Relaxed structures from a DFT study of the N vacancy at the perfect screw dislocation in BN (F-43m)

They can include metastable forms and reference structures, such as a clean host or a free molecule. Learned potentials proposed many of the starting structures, and made any amorphous part.

The defect in the dipole's cell (B288N287, net moment 1 μB), relaxed in r2SCAN:
575
Lattice="13.5706 -12.5353 1.2763 13.1723 12.5353 -1.2763 0 0 10.2107" pbc="T T T"
B 9.37 6.503 -0.504
N 9.369 8.052 -0.497
N 10.877 3.885 -0.356
N 19.744 3.956 -0.377
B 18.253 6.562 -0.385
B 10.849 8.576 -0.39
B 12.351 4.419 -0.309
B 16.778 4.469 -0.276
N 12.343 5.982 -0.345
N 16.776 6.03 -0.323
B 13.816 6.519 -0.313
N 13.811 8.08 -0.304
B 15.281 8.619 -0.288
N 10.848 10.128 -0.336
B 15.329 2.362 -0.15
N 15.314 3.927 -0.24
N 15.267 10.185 -0.226
B 12.31 10.669 -0.24
N 13.877 1.818 -0.131
N 18.29 1.873 -0.139
N 12.478 -0.296 0.046
B 9.51 0.192 0.02
B 13.919 0.248 0.005
B 2.751 0.278 -0.016
B 18.307 0.312 0.016
N 16.877 -0.243 0.066
N 2.719 1.846 0.128
B 16.926 -1.816 0.211
B 7.052 0.388 0.232
B 4.165 2.395 0.223
N 11.047 -2.407 0.264
N 8.155 -0.385 0.259
N 4.161 3.95 0.32
N 19.939 -2.334 0.445
B 5.637 4.475 0.441
N 9.569 -4.49 0.476
B 19.943 -3.903 0.494
B 8.084 -1.857 0.496
N 7.133 1.866 0.489
B 7.127 6.535 0.585
N 8.067 -6.534 0.69
B 21.452 -1.859 0.706
N 22.002 3.885 0.694
B 6.568 -3.891 0.793
N 6.568 -2.329 0.826
B 8.649 2.333 0.783
N 8.64 3.894 0.753
N 10.117 5.973 0.825
N 5.079 -4.413 0.889
N 21.531 -0.365 0.883
B 10.126 4.412 0.855
B 18.992 4.487 0.915
N 18.997 6.04 0.858
B 11.597 6.501 0.901
N 11.593 8.059 0.909
B 22.917 0.122 1.005
N 20.507 1.866 1.026
N 13.1 3.902 1.009
N 17.521 3.952 1.002
B 14.567 4.442 1.014
N 14.56 6.006 0.974
B 16.032 6.544 0.962
N 16.028 8.108 0.968
B 13.065 8.595 0.971
N 13.056 10.156 1.029
B 3.555 -1.81 1.065
N 25.864 -0.304 1.148
B 20.433 0.379 1.145
N 11.664 1.794 1.089
B 13.12 2.335 1.096
B 17.526 2.392 1.106
B 14.514 10.699 1.08
N 3.505 -0.238 1.222
B 0.561 0.243 1.223
N 16.079 1.844 1.158
B 22.01 2.358 1.193
N 14.674 -0.27 1.324
B 11.72 0.22 1.279
B 4.929 0.321 1.308
B 16.116 0.276 1.292
N 11.874 -10.757 1.355
B 13.338 -10.209 1.399
B 14.709 -1.838 1.446
N 10.294 -0.324 1.354
N 19.081 -0.22 1.37
N 13.302 -8.642 1.524
B 14.77 -8.098 1.536
N 13.252 -2.381 1.479
B 10.3 -1.883 1.538
N 4.913 1.877 1.5
N 14.761 -6.535 1.576
B 11.794 -6.046 1.636
B 16.235 -5.997 1.601
N 11.793 -4.484 1.612
N 16.228 -4.434 1.585
B 13.263 -3.945 1.554
B 17.705 -3.902 1.626
N 17.689 -2.334 1.557
B 19.165 -1.805 1.597
B 10.309 -8.139 1.722
N 10.312 -6.574 1.729
N 19.209 -6.51 1.743
N 8.835 -2.419 1.717
B 6.369 2.411 1.688
N 20.696 -4.443 1.848
B 8.823 -3.948 1.796
N 6.388 3.946 1.766
B 7.883 4.441 1.937
N 7.88 5.996 1.93
B 7.312 -5.98 2.013
N 7.319 -4.431 1.993
B 22.193 -3.946 2.006
N 22.198 -2.409 2.046
B 21.227 4.49 2.007
B 9.37 6.505 2.048
N 9.368 8.056 2.054
B 4.332 -3.894 2.212
B 23.665 -1.877 2.19
B 5.789 -1.792 2.246
N 9.432 1.776 2.228
N 10.877 3.886 2.197
N 19.735 3.964 2.162
B 12.35 4.419 2.244
N 12.342 5.983 2.208
N 16.776 6.03 2.229
B 13.815 6.519 2.24
B 18.252 6.564 2.165
N 13.81 8.082 2.248
B 10.846 8.584 2.159
N 10.843 10.142 2.21
N 4.317 -2.325 2.275
N 23.664 -0.296 2.292
B 10.896 2.315 2.284
B 19.708 2.416 2.282
N 15.313 3.927 2.312
B 16.777 4.47 2.275
B 15.28 8.62 2.265
N 15.267 10.185 2.326
B 12.305 10.676 2.31
B 25.107 0.216 2.434
N 13.876 1.818 2.422
N 18.265 1.874 2.4
B 15.328 2.362 2.401
N 1.311 -0.27 2.473
N 5.702 -0.205 2.514
B 2.751 0.278 2.536
N 14.096 -10.722 2.637
N 12.478 -0.296 2.599
N 16.872 -0.244 2.618
B 9.51 0.193 2.572
B 13.919 0.248 2.558
B 18.299 0.312 2.567
B 11.161 -10.23 2.662
B 15.542 -10.175 2.697
B 12.503 -1.863 2.734
N 2.719 1.846 2.68
N 15.519 -8.61 2.799
B 12.554 -8.129 2.845
N 14.009 -4.46 2.838
B 15.48 -3.921 2.832
N 11.048 -2.405 2.816
N 15.463 -2.355 2.762
B 16.925 -1.817 2.764
N 8.155 -0.385 2.812
B 7.052 0.389 2.784
B 4.165 2.395 2.775
N 11.067 -8.68 2.889
B 16.985 -8.069 2.86
N 12.539 -6.564 2.883
N 16.981 -6.511 2.897
B 14.015 -6.024 2.857
B 11.049 -3.961 2.903
N 4.161 3.95 2.872
B 18.461 -5.983 2.973
N 9.57 -4.484 3.027
N 18.456 -4.423 2.956
B 19.943 -3.901 3.047
N 19.936 -2.334 2.997
B 8.084 -1.856 3.048
N 7.133 1.866 3.041
B 5.637 4.475 2.993
B 9.564 -6.03 3.062
B 7.127 6.536 3.137
N 8.06 -6.509 3.229
B 21.902 2.45 3.167
N 21.966 3.977 3.224
B 6.567 -3.889 3.345
B 21.448 -1.844 3.265
B 8.649 2.333 3.336
N 8.64 3.894 3.305
N 5.079 -4.412 3.442
N 6.568 -2.328 3.379
N 21.518 -0.363 3.438
B 10.126 4.413 3.408
N 10.117 5.974 3.377
N 18.996 6.042 3.409
N 20.459 1.903 3.536
B 18.991 4.49 3.458
N 14.56 6.006 3.527
B 11.596 6.503 3.452
B 16.032 6.545 3.514
N 11.592 8.063 3.459
N 16.028 8.108 3.52
B 13.063 8.597 3.522
B 3.554 -1.809 3.618
B 22.902 0.218 3.594
N 11.664 1.794 3.642
B 13.119 2.336 3.649
N 13.1 3.903 3.561
N 17.52 3.954 3.554
B 14.566 4.442 3.567
N 13.054 10.158 3.58
B 14.512 10.7 3.632
N 25.858 -0.298 3.695
B 20.43 0.401 3.669
N 22.942 1.706 3.744
N 16.078 1.845 3.712
B 17.523 2.394 3.655
N 3.504 -0.238 3.775
B 0.557 0.246 3.774
B 11.72 0.22 3.831
B 16.115 0.276 3.845
N 11.893 -10.754 3.867
B 13.345 -10.207 3.939
N 10.294 -0.323 3.907
N 14.674 -0.269 3.877
N 19.077 -0.21 3.917
B 4.928 0.321 3.861
N 13.252 -2.38 4.032
B 14.709 -1.838 3.999
N 13.303 -8.641 4.075
B 14.771 -8.098 4.09
N 14.761 -6.534 4.129
N 16.229 -4.433 4.138
B 13.264 -3.944 4.107
N 17.689 -2.332 4.109
B 10.3 -1.882 4.09
B 19.164 -1.8 4.146
N 4.912 1.877 4.052
B 11.795 -6.041 4.19
B 16.235 -5.996 4.154
N 11.794 -4.481 4.164
B 17.705 -3.901 4.179
B 6.368 2.411 4.241
B 10.302 -8.119 4.285
N 10.314 -6.563 4.279
N 19.209 -6.51 4.295
B 8.823 -3.947 4.35
N 8.835 -2.418 4.27
N 6.388 3.946 4.319
N 20.695 -4.443 4.4
N 7.318 -4.429 4.547
B 7.882 4.441 4.49
B 21.222 4.479 4.548
N 7.88 5.996 4.482
B 7.312 -5.978 4.565
B 22.192 -3.943 4.558
N 22.198 -2.409 4.599
B 9.37 6.505 4.601
N 9.368 8.055 4.607
N 10.877 3.886 4.749
N 19.734 3.969 4.714
B 18.253 6.564 4.718
B 10.847 8.582 4.714
B 4.331 -3.893 4.764
N 4.316 -2.324 4.828
B 23.669 -1.871 4.751
B 5.789 -1.792 4.8
N 9.432 1.777 4.781
B 10.897 2.315 4.837
B 19.722 2.431 4.814
B 12.35 4.42 4.796
B 16.777 4.47 4.826
N 12.342 5.983 4.76
N 16.776 6.03 4.782
B 13.815 6.52 4.792
N 13.81 8.082 4.8
B 15.28 8.62 4.817
N 10.847 10.132 4.769
N 23.676 -0.334 4.867
N 15.314 3.928 4.865
N 15.266 10.186 4.879
B 12.305 10.674 4.865
N 1.308 -0.269 5.025
B 25.105 0.214 4.994
N 13.877 1.818 4.975
N 18.275 1.878 4.953
B 15.328 2.362 4.954
N 5.702 -0.205 5.067
B 9.51 0.193 5.125
B 13.919 0.249 5.111
B 2.748 0.279 5.089
B 18.302 0.316 5.115
N 14.094 -10.722 5.185
B 11.116 -10.246 5.22
B 15.54 -10.175 5.249
N 12.478 -0.296 5.152
N 16.874 -0.242 5.17
N 2.718 1.846 5.232
N 15.464 -2.353 5.315
B 12.504 -1.863 5.287
B 16.925 -1.815 5.316
B 7.052 0.389 5.337
B 4.164 2.395 5.328
N 11.07 -8.664 5.445
N 15.519 -8.61 5.352
B 12.545 -8.127 5.399
B 16.985 -8.069 5.413
N 12.54 -6.56 5.436
N 16.981 -6.511 5.45
B 14.015 -6.022 5.41
N 14.009 -4.458 5.391
B 15.48 -3.92 5.385
N 11.048 -2.405 5.369
N 8.155 -0.384 5.365
N 4.161 3.95 5.425
B 18.46 -5.983 5.526
N 18.456 -4.423 5.509
B 11.049 -3.96 5.456
N 19.936 -2.334 5.55
B 5.636 4.475 5.546
B 9.562 -6.028 5.618
N 9.569 -4.484 5.581
B 19.942 -3.901 5.599
B 8.084 -1.856 5.602
N 7.133 1.866 5.594
B 7.126 6.535 5.69
N 8.059 -6.512 5.789
B 21.449 -1.85 5.816
N 21.968 3.932 5.765
B 6.567 -3.889 5.899
N 6.567 -2.328 5.933
B 8.649 2.333 5.888
N 8.639 3.894 5.858
N 10.117 5.973 5.93
N 5.079 -4.412 5.995
N 21.522 -0.371 5.996
B 21.873 2.457 5.986
B 10.126 4.413 5.96
B 18.989 4.491 6.011
N 18.997 6.041 5.964
B 11.597 6.501 6.005
N 11.593 8.058 6.014
B 22.908 0.193 6.15
N 20.467 1.899 6.103
N 13.101 3.903 6.114
N 17.522 3.954 6.107
B 14.567 4.442 6.12
N 14.561 6.006 6.08
B 16.033 6.544 6.067
N 16.028 8.107 6.073
B 13.064 8.595 6.076
N 13.055 10.157 6.135
B 3.553 -1.809 6.171
B 20.434 0.386 6.228
N 11.664 1.794 6.195
B 13.12 2.336 6.202
B 17.528 2.395 6.206
B 14.513 10.699 6.186
N 25.861 -0.302 6.255
N 3.503 -0.238 6.328
B 0.556 0.246 6.329
N 22.941 1.697 6.313
N 16.082 1.845 6.265
N 11.912 -10.755 6.434
N 14.675 -0.269 6.43
B 11.721 0.22 6.384
B 4.927 0.321 6.414
B 16.117 0.277 6.398
B 13.341 -10.211 6.493
N 10.294 -0.323 6.46
N 19.08 -0.211 6.47
N 13.304 -8.64 6.628
B 14.769 -8.098 6.642
N 13.253 -2.38 6.585
B 10.3 -1.882 6.644
B 14.71 -1.838 6.551
N 4.911 1.877 6.605
N 14.761 -6.534 6.681
B 11.795 -6.043 6.742
B 16.235 -5.996 6.707
N 11.793 -4.482 6.717
N 16.229 -4.433 6.691
B 13.264 -3.944 6.66
B 17.705 -3.901 6.731
N 17.689 -2.332 6.662
B 19.165 -1.802 6.699
B 10.316 -8.133 6.823
N 10.31 -6.57 6.832
N 19.209 -6.51 6.848
N 8.835 -2.419 6.824
B 6.368 2.41 6.794
B 8.823 -3.948 6.903
N 6.387 3.945 6.871
N 20.695 -4.444 6.953
B 7.882 4.44 7.043
N 7.88 5.995 7.035
B 7.312 -5.98 7.117
N 7.319 -4.431 7.102
B 22.193 -3.946 7.111
B 21.211 4.479 7.117
N 22.199 -2.413 7.154
B 9.37 6.503 7.153
N 9.369 8.052 7.16
B 4.332 -3.894 7.317
B 23.671 -1.879 7.306
N 9.432 1.776 7.334
N 10.877 3.886 7.302
N 19.733 3.966 7.272
B 12.351 4.419 7.349
N 12.343 5.982 7.313
N 16.777 6.029 7.335
B 13.816 6.519 7.345
B 18.254 6.562 7.272
B 10.849 8.576 7.267
N 10.849 10.127 7.324
N 4.316 -2.325 7.381
B 5.789 -1.793 7.352
N 23.677 -0.338 7.431
B 10.897 2.315 7.389
B 19.711 2.43 7.387
N 15.316 3.927 7.419
B 16.78 4.469 7.381
N 13.811 8.081 7.354
B 15.281 8.619 7.37
N 15.267 10.185 7.432
B 12.308 10.67 7.419
N 13.879 1.818 7.528
N 18.278 1.876 7.51
B 15.332 2.362 7.508
N 1.308 -0.269 7.58
N 5.702 -0.206 7.619
B 25.105 0.211 7.551
B 2.748 0.279 7.643
N 14.096 -10.722 7.742
N 12.479 -0.296 7.704
N 16.876 -0.242 7.723
B 9.509 0.192 7.678
B 13.92 0.249 7.664
B 18.304 0.313 7.67
B 11.132 -10.251 7.764
B 15.538 -10.176 7.803
B 12.504 -1.863 7.839
N 2.716 1.846 7.787
N 15.518 -8.61 7.905
B 12.548 -8.129 7.95
N 14.009 -4.458 7.943
B 15.48 -3.92 7.938
N 11.047 -2.406 7.922
N 15.464 -2.353 7.868
B 16.926 -1.815 7.869
N 8.155 -0.385 7.918
B 7.052 0.388 7.89
B 4.163 2.395 7.881
N 11.073 -8.669 7.995
B 16.984 -8.07 7.966
N 12.54 -6.561 7.988
N 16.981 -6.511 8.003
B 14.015 -6.023 7.962
B 11.049 -3.962 8.009
N 4.16 3.949 7.978
B 18.46 -5.984 8.078
N 9.569 -4.488 8.133
N 18.456 -4.423 8.062
N 19.937 -2.336 8.103
N 7.133 1.865 8.146
B 5.636 4.474 8.099
B 9.565 -6.034 8.169
B 19.942 -3.902 8.151
B 8.084 -1.857 8.155
B 7.126 6.534 8.243
N 8.061 -6.521 8.342
N 21.972 3.922 8.322
B 21.449 -1.853 8.367
B 8.649 2.333 8.441
N 8.639 3.894 8.411
N 5.08 -4.414 8.548
B 6.568 -3.893 8.452
N 6.568 -2.33 8.486
B 10.126 4.412 8.513
N 10.117 5.972 8.483
N 18.999 6.037 8.52
N 21.522 -0.374 8.551
B 21.872 2.453 8.588
B 18.994 4.487 8.575
N 14.561 6.005 8.632
B 11.597 6.5 8.558
B 16.032 6.544 8.62
N 11.594 8.057 8.567
N 16.028 8.107 8.626
B 13.065 8.593 8.629
B 3.554 -1.81 8.723
B 22.905 0.192 8.705
N 11.664 1.794 8.747
N 20.471 1.895 8.665
N 13.101 3.902 8.667
N 17.527 3.952 8.664
B 14.567 4.442 8.673
N 13.057 10.154 8.688
B 14.515 10.698 8.738
N 25.86 -0.302 8.812
B 20.435 0.383 8.79
N 16.086 1.845 8.82
B 13.12 2.335 8.755
B 17.534 2.394 8.767
N 3.504 -0.238 8.881
B 0.557 0.244 8.884
B 11.72 0.22 8.937
N 22.937 1.689 8.928
N 11.906 -10.757 8.996
B 13.337 -10.212 9.049
N 10.294 -0.324 9.012
N 14.676 -0.269 8.983
N 19.081 -0.213 9.025
B 4.928 0.321 8.966
B 16.119 0.276 8.951
N 13.253 -2.38 9.137
B 14.71 -1.838 9.104
N 13.304 -8.64 9.182
B 14.768 -8.098 9.194
N 14.761 -6.534 9.234
N 16.229 -4.433 9.243
B 13.264 -3.945 9.212
N 17.69 -2.332 9.215
B 10.299 -1.884 9.196
N 4.912 1.877 9.158
B 11.795 -6.045 9.294
B 16.235 -5.996 9.259
N 11.792 -4.484 9.27
B 17.706 -3.902 9.284
B 19.165 -1.803 9.251
B 6.368 2.41 9.346
B 10.319 -8.137 9.375
N 10.311 -6.574 9.385
N 19.209 -6.51 9.401
N 8.835 -2.421 9.376
N 6.388 3.945 9.424
N 20.696 -4.445 9.506
B 8.824 -3.951 9.456
B 7.882 4.44 9.595
N 7.88 5.995 9.588
B 7.315 -5.99 9.676
N 7.32 -4.436 9.655
B 22.193 -3.95 9.663
N 22.201 -2.416 9.706
B 21.227 4.448 9.698
B 4.332 -3.894 9.87
N 4.317 -2.325 9.933
B 23.674 -1.896 9.856
B 5.789 -1.793 9.904
N 9.432 1.776 9.886
B 10.897 2.315 9.942
N 23.679 -0.344 9.983
B 19.745 2.417 9.963
N 1.311 -0.27 10.132
B 25.109 0.205 10.107
N 5.702 -0.205 10.172
N 14.087 -10.722 10.301
B 11.12 -10.25 10.326
B 15.537 -10.176 10.358
N 15.464 -2.354 10.421
B 12.503 -1.863 10.392
N 11.074 -8.67 10.548
N 15.518 -8.611 10.458
B 12.547 -8.129 10.501
B 16.984 -8.07 10.518
N 12.54 -6.562 10.541
B 14.015 -6.023 10.514
N 14.009 -4.459 10.496
B 15.48 -3.92 10.49
N 16.981 -6.511 10.555
B 18.46 -5.984 10.631
N 18.456 -4.423 10.614
B 11.049 -3.963 10.561
B 9.565 -6.039 10.724
